crystal, symmetry, theory, result
F₂GeMn₂Te₂, P4̄m2, r2SCAN shifted to the HSE06 gap, theoretical absorption onset relative to the band gap 0.40 eV; photon energy at which the direct absorption coefficient reaches 10 μm⁻¹ 1.57 eV; coefficient of direct absorption for 589 nm light 24 per μm; ideal solar cell efficiency for a 0.5 μm thick absorber with direct absorption only 8.1 %
Cl₁₀Cs₃SU₂, I4/mmm, r2SCAN+U shifted to the HSE06 gap, theoretical absorption onset relative to the band gap 0.00 eV; photon energy at which the direct absorption coefficient reaches 10 μm⁻¹ 1.16 eV; coefficient of direct absorption for 589 nm light 0.00 per μm
CuOSeY, P4/nmm, r2SCAN shifted to the HSE06 gap, theoretical absorption onset relative to the band gap 0.05 eV; photon energy at which the direct absorption coefficient reaches 10 μm⁻¹ 3.43 eV; coefficient of direct absorption for 589 nm light 0.00 per μm; ideal solar cell efficiency for a 0.5 μm thick absorber with direct absorption only 12.2 %
CrTi2F9, C2, r2SCAN+U shifted to the HSE06 gap, theoretical absorption onset relative to the band gap 0.60 eV; photon energy at which the direct absorption coefficient reaches 10 μm⁻¹ 3.31 eV; coefficient of direct absorption for 589 nm light 0.00 per μm; ideal solar cell efficiency for a 0.5 μm thick absorber with direct absorption only 1.3 %
Cu₂K₂SSe, Amm2, r2SCAN+rVV10 shifted to the HSE06 gap, theoretical absorption onset relative to the band gap 0.08 eV; photon energy at which the direct absorption coefficient reaches 10 μm⁻¹ 2.73 eV; coefficient of direct absorption for 589 nm light 0.00 per μm; ideal solar cell efficiency for a 0.5 μm thick absorber with direct absorption only 9.7 %
CuIP₄Se₄, Cmce, r2SCAN+rVV10 shifted to the HSE06 gap, theoretical absorption onset relative to the band gap 0.19 eV; photon energy at which the direct absorption coefficient reaches 10 μm⁻¹ 3.06 eV; coefficient of direct absorption for 589 nm light 0.00 per μm; ideal solar cell efficiency for a 0.5 μm thick absorber with direct absorption only 9.1 %
H₂La₂SeTe, P3̄m1, r2SCAN shifted to the HSE06 gap, theoretical absorption onset relative to the band gap 0.06 eV; photon energy at which the direct absorption coefficient reaches 10 μm⁻¹ 3.29 eV; coefficient of direct absorption for 589 nm light 0.00 per μm; ideal solar cell efficiency for a 0.5 μm thick absorber with direct absorption only 8.3 %
MoSSe₃W, P3m1, r2SCAN shifted to the HSE06 gap + SOC, theoretical absorption onset relative to the band gap 0.80 eV; photon energy at which the direct absorption coefficient reaches 10 μm⁻¹ 2.12 eV; coefficient of direct absorption for 589 nm light 9.6 per μm; ideal solar cell efficiency for a 0.5 μm thick absorber with direct absorption only 12.8 %
K8O3Br2, C2/m, r2SCAN+rVV10 shifted to the HSE06 gap, theoretical absorption onset relative to the band gap 0.19 eV; photon energy at which the direct absorption coefficient reaches 10 μm⁻¹ 3.61 eV; coefficient of direct absorption for 589 nm light 0.00 per μm; ideal solar cell efficiency for a 0.5 μm thick absorber with direct absorption only 15.6 %
CdFrLiPo₂, I4̄m2, r2SCAN shifted to the HSE06 gap + SOC, theoretical absorption onset relative to the band gap 0.12 eV; photon energy at which the direct absorption coefficient reaches 10 μm⁻¹ 2.02 eV; coefficient of direct absorption for 589 nm light 13 per μm; ideal solar cell efficiency for a 0.5 μm thick absorber with direct absorption only 18.0 %
AtBr₅V₂, C2, r2SCAN+U+rVV10 shifted to the HSE06 gap, theoretical absorption onset relative to the band gap 0.05 eV; photon energy at which the direct absorption coefficient reaches 10 μm⁻¹ 2.04 eV; coefficient of direct absorption for 589 nm light 12 per μm; ideal solar cell efficiency for a 0.5 μm thick absorber with direct absorption only 22.1 %
AgCl₈H₂Sb, C2/m, r2SCAN+rVV10 shifted to the HSE06 gap, theoretical absorption onset relative to the band gap 0.27 eV; photon energy at which the direct absorption coefficient reaches 10 μm⁻¹ 3.97 eV; coefficient of direct absorption for 589 nm light 0.00 per μm; ideal solar cell efficiency for a 0.5 μm thick absorber with direct absorption only 8.5 %
SrFeCr2O8, C2/m, r2SCAN+U shifted to the HSE06 gap, theoretical absorption onset relative to the band gap 0.08 eV; photon energy at which the direct absorption coefficient reaches 10 μm⁻¹ 1.71 eV; ideal solar cell efficiency for a 0.5 μm thick absorber with direct absorption only 22.1 %
Ba5CrN5, C2/m, r2SCAN+rVV10 shifted to the HSE06 gap, theoretical absorption onset relative to the band gap 0.16 eV; photon energy at which the direct absorption coefficient reaches 10 μm⁻¹ 0.63 eV; coefficient of direct absorption for 589 nm light 10 per μm; ideal solar cell efficiency for a 0.5 μm thick absorber with direct absorption only 11.5 %
AgHg2PdF8, P2/m, r2SCAN shifted to the HSE06 gap, theoretical absorption onset relative to the band gap 0.03 eV; photon energy at which the direct absorption coefficient reaches 10 μm⁻¹ 2.27 eV; coefficient of direct absorption for 589 nm light 3.9 per μm; ideal solar cell efficiency for a 0.5 μm thick absorber with direct absorption only 23.6 %
Li₂S₅Sr₂Zr, C2/m, r2SCAN shifted to the HSE06 gap, theoretical absorption onset relative to the band gap 0.80 eV; photon energy at which the direct absorption coefficient reaches 10 μm⁻¹ 3.40 eV; coefficient of direct absorption for 589 nm light 0.088 per μm; ideal solar cell efficiency for a 0.5 μm thick absorber with direct absorption only 11.1 %
TlAcFe2O6, Imm2, r2SCAN+U shifted to the HSE06 gap, theoretical absorption onset relative to the band gap 0.73 eV; photon energy at which the direct absorption coefficient reaches 10 μm⁻¹ 2.76 eV; coefficient of direct absorption for 589 nm light 0.00 per μm; ideal solar cell efficiency for a 0.5 μm thick absorber with direct absorption only 9.7 %
RbTlS2, I4/mcm, r2SCAN+rVV10 shifted to the HSE06 gap, theoretical absorption onset relative to the band gap 0.03 eV; photon energy at which the direct absorption coefficient reaches 10 μm⁻¹ 3.01 eV; coefficient of direct absorption for 589 nm light 0.00 per μm; ideal solar cell efficiency for a 0.5 μm thick absorber with direct absorption only 13.9 %
rhombohedral CsGeCl3, R3m, r2SCAN+rVV10 shifted to the HSE06 gap, theoretical absorption onset relative to the band gap 0.02 eV; photon energy at which the direct absorption coefficient reaches 10 μm⁻¹ 3.15 eV; coefficient of direct absorption for 589 nm light 0.00 per μm; ideal solar cell efficiency for a 0.5 μm thick absorber with direct absorption only 13.1 %
C₁₈H₂₂CoN₄O₁₆, P1̄, r2SCAN+rVV10 shifted to the HSE06 gap, theoretical absorption onset relative to the band gap 0.08 eV; photon energy at which the direct absorption coefficient reaches 10 μm⁻¹ 5.48 eV; coefficient of direct absorption for 589 nm light 0.00 per μm; ideal solar cell efficiency for a 0.5 μm thick absorber with direct absorption only 5.1 %
PbSe (lead selenide), P6₃mc, r2SCAN+rVV10 shifted to the HSE06 gap, theoretical absorption onset relative to the band gap 0.30 eV; photon energy at which the direct absorption coefficient reaches 10 μm⁻¹ 2.05 eV; coefficient of direct absorption for 589 nm light 14 per μm; ideal solar cell efficiency for a 0.5 μm thick absorber with direct absorption only 9.4 %
BaBi₂Na₂Rb₂, R3̄m, r2SCAN shifted to the HSE06 gap + SOC, theoretical absorption onset relative to the band gap 0.35 eV; photon energy at which the direct absorption coefficient reaches 10 μm⁻¹ 1.32 eV; coefficient of direct absorption for 589 nm light 30 per μm; ideal solar cell efficiency for a 0.5 μm thick absorber with direct absorption only 0.9 %
CsP₂RbYb₂, P4mm, r2SCAN+rVV10 shifted to the HSE06 gap, theoretical absorption onset relative to the band gap 0.15 eV; photon energy at which the direct absorption coefficient reaches 10 μm⁻¹ 1.80 eV; coefficient of direct absorption for 589 nm light 18 per μm; ideal solar cell efficiency for a 0.5 μm thick absorber with direct absorption only 26.5 %
Br₈CuK₃Na₃, C2/m, r2SCAN+rVV10 shifted to the HSE06 gap, theoretical absorption onset relative to the band gap 0.54 eV; photon energy at which the direct absorption coefficient reaches 10 μm⁻¹ 2.89 eV; coefficient of direct absorption for 589 nm light 0.52 per μm; ideal solar cell efficiency for a 0.5 μm thick absorber with direct absorption only 12.3 %
O₁₂PuRb₂Ta₃, R3̄m, r2SCAN shifted to the HSE06 gap, theoretical absorption onset relative to the band gap 0.25 eV; photon energy at which the direct absorption coefficient reaches 10 μm⁻¹ 3.14 eV; coefficient of direct absorption for 589 nm light 0.00 per μm; ideal solar cell efficiency for a 0.5 μm thick absorber with direct absorption only 7.9 %
CuNSZr, R3̄m, r2SCAN shifted to the HSE06 gap, theoretical absorption onset relative to the band gap 1.50 eV; photon energy at which the direct absorption coefficient reaches 10 μm⁻¹ 3.11 eV; coefficient of direct absorption for 589 nm light 0.00 per μm; ideal solar cell efficiency for a 0.5 μm thick absorber with direct absorption only 2.6 %
CsP₁₅, P1̄, r2SCAN+rVV10 shifted to the HSE06 gap, theoretical absorption onset relative to the band gap 0.32 eV; photon energy at which the direct absorption coefficient reaches 10 μm⁻¹ 2.59 eV; coefficient of direct absorption for 589 nm light 0.00 per μm; ideal solar cell efficiency for a 0.5 μm thick absorber with direct absorption only 14.1 %
K₂Sb₂Se₆Sn, P3̄, r2SCAN+rVV10 shifted to the HSE06 gap, theoretical absorption onset relative to the band gap 0.45 eV; photon energy at which the direct absorption coefficient reaches 10 μm⁻¹ 2.22 eV; coefficient of direct absorption for 589 nm light 3.8 per μm; ideal solar cell efficiency for a 0.5 μm thick absorber with direct absorption only 19.3 %
CdRbSb, P6₃/mmc, r2SCAN+rVV10 shifted to the HSE06 gap, theoretical absorption onset relative to the band gap 0.02 eV; photon energy at which the direct absorption coefficient reaches 10 μm⁻¹ 1.12 eV; coefficient of direct absorption for 589 nm light 11 per μm; ideal solar cell efficiency for a 0.5 μm thick absorber with direct absorption only 24.4 %
Br₈Fe₂Mn, C2/m, r2SCAN+U+rVV10 shifted to the HSE06 gap, theoretical absorption onset relative to the band gap 0.03 eV; photon energy at which the direct absorption coefficient reaches 10 μm⁻¹ 2.86 eV; coefficient of direct absorption for 589 nm light 0.00 per μm; ideal solar cell efficiency for a 0.5 μm thick absorber with direct absorption only 10.5 %
La₂O₆RhSr, P2₁/c, r2SCAN shifted to the HSE06 gap, theoretical absorption onset relative to the band gap 0.17 eV; photon energy at which the direct absorption coefficient reaches 10 μm⁻¹ 1.93 eV; coefficient of direct absorption for 589 nm light 23 per μm; ideal solar cell efficiency for a 0.5 μm thick absorber with direct absorption only 13.8 %
As₄Ba₂In₂Sr, C2/m, r2SCAN+rVV10 shifted to the HSE06 gap, theoretical absorption onset relative to the band gap 0.21 eV; photon energy at which the direct absorption coefficient reaches 10 μm⁻¹ 1.85 eV; coefficient of direct absorption for 589 nm light 15 per μm; ideal solar cell efficiency for a 0.5 μm thick absorber with direct absorption only 19.9 %